Calculations on Sr2LaTaO6 (R-3) with vdW-DF-C09 yield an electron band mass of 0.66 mₑ.